Task: estimate the rev-vdW-DF2 result for the (111) surface of cubic niobium metal [Im-3m] (slab thickness = 7.6 Å).
Answer: work function φ 3.98 eV
As measured, it has a work function of 4.36 eV (bcc, single crystal, (111) face).

Task: estimate the PBEsol result for the neutral V(Mo) defect (next to 6 Se) in a sheet of ordered MoSe1.75S0.25 (36-atom supercell) (remark: doubtful).
Answer: work function φ 4.99 eV

Task: estimate the BLYP result for the (101) surface of PtSi4 [P4/nbm] (5.4 Å film).
Answer: work function φ 4.33 eV

Task: estimate the PBEsol result for a (110) film of HfSi2 (about 11 Å thick, with Zr for the outermost Hf).
Answer: work function φ 2.90 eV

Q: What does rev-vdW-DF2 give for an ultrathin sheet of tetragonal CuSnO2 [P4mm] (3 monolayers) (remark: doubtful)?
A: The work function φ is 5.29 eV.

Task: estimate the r2SCAN result for the (110) surface of Heusler LuAu2In (slab thickness = 9.8 Å).
Answer: work function φ 4.15 eV

Task: estimate the LDA result for an ultrathin sheet of orthorhombic MnOF [Pnma] (1 monolayer).
Answer: work function φ 6.95 eV

Task: estimate the PBE+D3(BJ) result for an ultrathin sheet of orthorhombic ordered W0.5Mo0.5Te2 [Pmn2_1] (1 monolayer).
Answer: work function φ 4.41 eV

Q: What does LDA give for the I(Te) defect in a sheet of BiSbSe2Te (1/7 substitution) (remark: doubtful)?
A: The work function φ is 4.92 eV.

Q: What does PBEsol give for the (010) surface of orthorhombic nickel diantimonide [Pnnm] (slab thickness = 9.4 Å)?
A: The work function φ is 4.60 eV.

Q: What does r²SCAN+D3(BJ) give for the (010) surface of orthorhombic ZrWGe2Si2 [Amm2] (slab thickness = 4.8 Å)?
A: The work function φ is 4.10 eV.

Q: What does PBE give for the (110) surface of rock-salt hafnium mononitride [Fm-3m] (slab thickness = 6.4 Å)?
A: The work function φ is 3.41 eV.
Experimentally, HfN (Fm-3m) has a work function of 3.7 eV.